{"compound": "rhombohedral Li₂AgAsI₆", "space_group": "R3̄, no. 148", "system": "at 6 gigapascals", "method": "GLLB-SC", "theoretical bandgap energy [eV]": 2.75}
{"compound": "infinite-layer PrNiO₂", "method": "optPBE-vdW", "theoretical bandgap energy [eV]": 0.00}
{"compound": "cubic ScNi₄Cu", "space_group": "F4̄3m, no. 216", "method": "r2SCAN", "DOS within ~0.2 eV of EF [states/eV per atom]": 1.009}
{"compound": "LiRuC2O6", "space_group": "R-3", "method": "PBEsol", "shear sound speed (polycrystalline) [km s⁻¹]": 3.342, "θD from elastic constants [K]": 529.2}
{"compound": "ScCo2Sn", "space_group": "P4/mmm", "system": "P4/mmm order with 33% unlike pairs", "method": "PBEsol+DMFT", "max. long-lived d moment (PM state) [Bohr magnetons]": 0.290, "largest instantaneous d-electron local moment [Bohr magnetons]": 1.399, "effective mass enhancement": 1.543}
{"compound": "tetragonal Mg₄In₃Sn", "space_group": "P4/mmm, no. 123", "method": "TPSS", "remark": "doubtful", "DOS within ~0.2 eV of EF [states/eV per atom]": 0.422}
{"compound": "rutile MgF2", "space_group": "P42/mnm", "system": "+3% biaxial strain in the (110) plane", "method": "GW (G₀W₀@PBEsol)", "theoretical bandgap energy [eV]": 11.04, "lab value": "unstrained MgF2 (P42/mnm): band gap = 12.0 eV"}
{"compound": "tetragonal YPt₂Ge₂", "space_group": "P4/nmm, no. 129", "method": "PBEsol", "bulk modulus [GPa]": 144}
{"compound": "trigonal IrNi₃Ag₆Al₂", "space_group": "P3m1, no. 156", "system": "keeping the IrNi₃Cu₆Al₂ lattice", "method": "HSE06", "DOS within ~0.4 eV of EF [states/eV per atom]": 0.259}
{"compound": "rhombohedral LiNO₃", "space_group": "R3̄c, no. 167", "system": "+1% strain applied along the [11̄00] axis", "method": "SCAN", "theoretical minimum direct band gap [eV]": 3.842}
{"compound": "tetragonal K₃Mg₂F₇", "space_group": "I4/mmm, no. 139", "system": "biaxially strained by -2% in the (001) plane", "method": "r2SCAN", "a-axis length [Å]": 3.881, "c-axis length [Å]": 21.29, "D_calc [g/cm³]": 3.095, "mean NN distance [Å]": 2.142, "shortest K–neighbor distance in the first coordination shell [Å]": 2.642, "distance from potassium to the furthest atom in its first coordination sphere [Å]": 2.792}
{"compound": "rhombohedral Co₃Cu₂AgSb₆", "space_group": "R3̄, no. 148", "system": "keeping the Co₃AgPd₂Sb₆ lattice", "method": "PBEsol", "DOS within ~0.4 eV of EF [states/eV per atom]": 0.626}